Q: What does PBE give for Ti2ZnB2 (P-6m2)?
A: The bulk modulus is 142 GPa.

Q: What does r2SCAN give for Re₅Co₃H (P3m1)?
A: The bulk modulus is 302 GPa.

Task: estimate the PBE result for BaRh2B2 (I4/mmm).
Answer: bulk modulus 91 GPa

Task: estimate the r²SCAN+rVV10 result for RbCr3O8 (C2/m).
Answer: bulk modulus 35 GPa

Task: estimate the PBE result for MgAuIn (P-62m).
Answer: bulk modulus 65 GPa

Q: What does r²SCAN+rVV10 give for LaHTe (P-6m2)?
A: The bulk modulus is 66 GPa.

Task: estimate the r2SCAN result for LiLa₂AuO₆ (P2₁/c).
Answer: bulk modulus 104 GPa

Q: What does r2SCAN give for Hf₂Nb₃Co₅ (R-3m)?
A: The bulk modulus is 178 GPa.

Task: estimate the r2SCAN result for NaPd₈ (I4/mmm).
Answer: bulk modulus 141 GPa

Q: What does r²SCAN+rVV10 give for Y₃RhTe₄ (R3m)?
A: The bulk modulus is 35 GPa.

Q: What does r2SCAN give for Ru₂CrSb (Fm-3m)?
A: The bulk modulus is 216 GPa.

Task: estimate the r2SCAN result for BaRh₃In₂ (P6/mmm) (treated as non-magnetic).
Answer: bulk modulus 107 GPa

Q: What does r²SCAN+rVV10 give for Ge5F12 (P21/c)?
A: The bulk modulus is 20 GPa.

Q: What does PBE give for orthorhombic rhenium dioxide?
A: The bulk modulus is 278 GPa.

Q: What does r2SCAN give for VCoNi₂ (Cmcm)?
A: The bulk modulus is 224 GPa.

Q: What does r2SCAN give for lanthanum metaborate (R3)?
A: The bulk modulus is 173 GPa.